PtTlBi [F$\bar{4}$3m]
functional: r²SCAN+rVV10
formation energy per atom: -0.12 eV atom⁻¹

Hf$_{24}$In$_{7}$Ga$_{8}$B$_{24}$ [P321]
functional: r2SCAN
ρ$_{calc}$: 10.67 g/cm3
E$_{compound}$ − E$_{competing}$ phases: 61 meV per atom
N(E$_{F}$): 0.26 per eV per atom